Computed values

- Li(111) (Im-3m) on MoS₂(0001) (P6₃/mmc): r2SCAN+rVV10 with HSE06 band edges (remark: this method failed a lab check: a barrier's change between two metals on one substrate) n-type SBH 0.495 eV, p-type SBH 0.952 eV
- TaS₂(0001) (P6₃/mmc) on BaSnO₃(110) (Pm-3m), lattice match 2: r2SCAN+rVV10 with HSE06 band edges (remark: this method failed a lab check: a barrier's change between two metals on one substrate) n-type SBH -0.400 eV, p-type SBH 2.98 eV